{"compound": "a parallel bilayer of GaSe in AbbA AbbA stacking", "system": "at +2% biaxial strain, sites lettered from the bottom, anions in capitals", "method": "HSE06-D3(BJ) on r2SCAN+rVV10 geometries", "remark": "not checked against measurements; sensitive to the layer spacing, which this method didn't relax", "E − E(AbbA BccB) [meV per unit cell]": 113.45}
{"compound": "CH₃OH* → CH₃O* + H*, Rh(111), 2.5 Me-amd nm⁻² precoverage", "system": "1.57 nm² cell, Me-amd: N,N'-dimethylacetamidinate", "method": "rev-vdW-DF2", "transition-state O–H bond length for the bond being broken [Å]": 1.53, "magnitude of the TS imaginary frequency with the slab atoms held fixed [cm^-1]": 421, "net atomic Bader charges summed over the adsorbate in the transition state [e]": -0.34, "ZPE correction to E_a,fwd [eV]": -0.19}